compound; case; theory; remark; number of free carriers per dopant in the host's bands
MgZnO2 (Pmc21) with Hf on 12.5% of the Zn sites (2.6×10²¹ cm⁻³); ordered alloy, periodic array of neutral dopants, at the undoped r2SCAN lattice, no spin-orbit coupling; TASK on r²SCAN geometries; "not checked against measurements; the host is distorted throughout the cell; one dopant per cell can't show mixed charge states"; 0.00